{"compound": "In5AlN6", "space_group": "P3m1", "method": "RPBE+D3", "remark": "doubtful: it includes the strain energy of another functional's geometry", "ΔEf [eV atom⁻¹]": -0.03}
{"compound": "Ga3YN4", "space_group": "P-43m", "method": "RPBE", "remark": "doubtful: it includes the strain energy of another functional's geometry", "ΔEf [eV atom⁻¹]": -0.42}
{"compound": "Mo2Ta2S5Se3", "space_group": "Pm", "method": "PBE+D3(BJ)", "ΔEf [eV atom⁻¹]": -0.95}
{"compound": "Fe2PtPd", "space_group": "Pmm2", "system": "spins ferromagnetic", "method": "GGA-PBEsol", "ΔEf [eV atom⁻¹]": -0.11}
{"compound": "ZrN", "space_group": "P-6m2", "method": "GGA-PBEsol", "ΔEf [eV atom⁻¹]": -1.56, "observed": "ZrN (Fm-3m): formation enthalpy = -87 kcal/mol (298 K)"}
{"compound": "MnSe", "space_group": "F-43m", "system": "moments aligned ferromagnetically", "method": "GGA-PBE", "remark": "doubtful: it includes the strain energy of another functional's geometry", "ΔEf [eV atom⁻¹]": -0.27, "observed": "MnSe (α, Fm-3m): formation enthalpy = -174.2 kJ/mol (298.15 K, weighted average of high-temperature measurements, vapour pressure and emf)"}
{"compound": "PtNbS2Se2", "space_group": "P2/m", "method": "LDA", "ΔEf [eV atom⁻¹]": -0.59}
{"compound": "ZrTaSi2", "space_group": "P21/m", "method": "GGA-PBEsol", "ΔEf [eV atom⁻¹]": -0.74}
{"compound": "Mg4BaSi3", "space_group": "P4/mmm", "method": "GGA-PBE", "ΔEf [eV atom⁻¹]": -0.28}
{"compound": "Nb2CAl MAX phase", "method": "SevenNet-0 (machine-learned potential)", "ΔEf [eV atom⁻¹]": -0.56}
{"compound": "Hf2CaSrO6", "space_group": "Fm-3m", "method": "GGA-PBE", "remark": "doubtful: it includes the strain energy of another functional's geometry", "ΔEf [eV atom⁻¹]": -3.22}
{"compound": "Ta2Ti2Si3Ge", "space_group": "Pm", "method": "r²SCAN", "remark": "doubtful: it includes the strain energy of another functional's geometry", "ΔEf [eV atom⁻¹]": -0.33}
{"compound": "PbLi2TeO6", "space_group": "R3", "method": "SevenNet-l3i5 (machine-learned potential)", "ΔEf [eV atom⁻¹]": -1.32}
{"compound": "Zr2SrBaO6", "space_group": "Amm2", "method": "GGA-PBE", "remark": "doubtful: it includes the strain energy of another functional's geometry", "ΔEf [eV atom⁻¹]": -3.26}
{"compound": "Au5HI4", "space_group": "I4/mmm", "method": "rVV10", "ΔEf [eV atom⁻¹]": -0.04}
{"compound": "Tl3Co", "space_group": "P42/mnm", "method": "SevenNet-l3i5 (machine-learned potential)", "ΔEf [eV atom⁻¹]": 0.26}
{"compound": "NbTaN2", "space_group": "P3m1", "method": "PET-OMAD-S (machine-learned potential)", "ΔEf [eV atom⁻¹]": -0.89}
{"compound": "GaIn2AlAs2Sb2", "space_group": "Pmm2", "method": "PBEsol+D3(BJ)", "remark": "doubtful: it includes the strain energy of another functional's geometry", "ΔEf [eV atom⁻¹]": -0.09}
{"compound": "Ga3Al5N8", "space_group": "P3m1", "system": "P3m1 order with 25% unlike pairs", "method": "GGA-PBE", "remark": "doubtful: it includes the strain energy of another functional's geometry", "ΔEf [eV atom⁻¹]": -1.17}
{"compound": "Hg2STe", "space_group": "P4/mmm", "method": "GGA-PBEsol", "remark": "doubtful: it includes the strain energy of another functional's geometry", "ΔEf [eV atom⁻¹]": 0.02}
{"compound": "GaInNAs", "space_group": "R3m", "method": "revPBE", "ΔEf [eV atom⁻¹]": 0.26}
{"compound": "SnWO5", "space_group": "Pm", "method": "WC", "remark": "doubtful: it includes the strain energy of another functional's geometry", "ΔEf [eV atom⁻¹]": -1.83}
{"compound": "In4B3P7", "space_group": "Cm", "method": "MS2", "remark": "doubtful: it includes the strain energy of another functional's geometry", "ΔEf [eV atom⁻¹]": -0.07}
{"compound": "FeNi2Co", "space_group": "P4/mmm", "method": "GGA-PBE", "ΔEf [eV atom⁻¹]": -0.07}